| formula | symmetry | system | theory | remark | result |
|---|---|---|---|---|---|
| interstitial O in amorphous Ga-Zn oxide (Ga:Zn = 2:1) | - | at a site where it rests at charge 0 as a peroxide ion, with O bonded to Ga at 2.06 Å, Ga at 2.22 Å, and O bonded to Ga at 1.95 Å, Ga at 2.08 Å, Fermi level at the conduction band minimum, against ½O2 | HSE06 | a learned potential made the glass; not checked against measurements, and a related check on crystals missed; one site in one model | formation energy in charge state 0 1.28 eV; formation energy in charge state -2 -1.54 eV |
| (11-20)-plane 180° domain wall of wz-Ga0.817Sc0.183N | - | (11-20) armchair IDB, one 240-site random-alloy cell | r2SCAN+rVV10 | not checked against measurements | domain-wall energy 319 mJ/m²; mean Eb for domain wall motion by one step, wall kept flat 253 mJ/m² |
| bare (100) face of TiN | - | reaction APTES → C9H22NO3Si* + H* (by N-H scission, with the H going to the surface's N; APTES = (3-aminopropyl)triethoxysilane), 1.16 nm² supercell | rev-vdW-DF2//r2SCAN+rVV10 | not checked against measurements; the product is barely a minimum | reaction energy from the separated reactants to the adsorbed products -1.11 eV |
| clean Mo(110) | - | Mo(CO)6 adsorbed on a full inhibitor layer of 1,2,4-triazole (bound by triazole → C2H3N3*; 2.6 per nm²), 1.54 nm² supercell | transition-state theory on rev-vdW-DF2//r2SCAN+rVV10 | not checked against measurements; with estimated vibrations | Arrhenius activation energy for molecular desorption (250 °C) 0.37 eV; log10 of the rate constant for non-dissociative desorption in s⁻¹ at 150 °C 11.9; log10 of the rate constant for non-dissociative desorption in s⁻¹ at 250 °C 12.8 |
| rhodium monosilicide | Pnma | Rh–Si vacancy pair | r2SCAN + transition-state theory with r2SCAN vibrations | this method missed its lab check on diffusion in compounds; a lower path may exist | log10 of the defect diffusion coefficient along the c axis in cm²/s at 300 °C -19.3 |
| the reaction Ni(Cp)* → Ni(cyclo[CCHCHCHCH])* + H* on Al/Ni-terminated NiAl(110) precovered with 1.8 Ni(Cp) per nm² | - | 1.64 nm² cell | rev-vdW-DF2 | this method missed its lab check on clean surfaces' barriers | Ea from the adsorbed reactant 1.82 eV; Ea,rev (from separately adsorbed products) 0.97 eV |
| lanthanum disilicide | I41/amd | stoichiometric composition | PBEsol + transition-state theory with r2SCAN vibrations | the same calculation in r2SCAN missed its lab check on diffusion in compounds; leaves out a mechanism that could be faster; a lower path may exist | Ea(Si, ⊥ c, 300 °C) for net transport, non-tracer 1.34 eV; common logarithm of the basal-plane net-transport diffusivity (not the tracer value) of silicon in cm²/s at 100 °C -19.6; common logarithm of the basal-plane net-transport diffusivity (not the tracer value) of silicon in cm²/s at 300 °C -13.4; common logarithm of the basal-plane net-transport diffusivity (not the tracer value) of silicon in cm²/s at 400 °C -11.6 |
| gaseous In(C6H13O)3(C7H10N2) (C6H13O has SMILES CCC(C)([O-])CC, C7H10N2 has SMILES CN(C)c1ccncc1) | - | from the crystal with space group P21/c, 4 formula units per primitive cell | rev-vdW-DF2 | - | magnitude of the molecular dipole 10.32 D; average indium–oxygen bond length 2.043 Å; average indium–nitrogen bond length 2.274 Å |